Calculations on Ga5AlP6 (space group Cm) (under +1.5% shear between [001] and [010]) with GLLB-SC (remark: doubtful: the result may have an error that comes from the set-up or the analysis) yield a directionally averaged hole effective mass (harmonic mean) of 0.254 m₀.